Calculated properties

α-KrF₂, external pressure of 6 GPa by r2SCAN+D3(BJ) (remark: without LO-TO splitting) -> highest zone-center phonon 506 cm⁻¹
IrZrLiGe (space group No. 216) by vdW-DF-cx (remark: without LO-TO splitting) -> highest zone-center phonon 427 cm⁻¹
Al3Ga3P4As2 (space group P3m1) by PET-OMAD-S (machine-learned potential) (remark: without LO-TO splitting) -> highest zone-center phonon 446 cm⁻¹
Ga₅As₄Sb (space group No. 160), external pressure of 3 GPa by PET-OMAD-S (machine-learned potential) (remark: without LO-TO splitting) -> highest zone-center phonon 273 cm⁻¹